Simulation summary

Within r2SCAN, MnP-type iridium monosilicide is found to have a density of electronic states g(E) within roughly 0.4 eV on either side of the Fermi level of 0.378 states/eV per atom.